Simulation summary

Task: estimate the PET-OMAD-S (machine-learned potential) result for Na3In3SeS5 in No. 157 (at 2 GPa).
Answer: volume 20.6 Å³/atom

Q: What does rSCAN give for GaBP2 in No. 115?
A: The volume is 15.6 Å³/atom.

Task: estimate the PET-OMAD-S (machine-learned potential) result for MgCuP in No. 189.
Answer: volume 14.3 Å³/atom

Task: estimate the GGA-PBEsol result for Pt2AgCu5 in No. 123.
Answer: volume 13.0 Å³/atom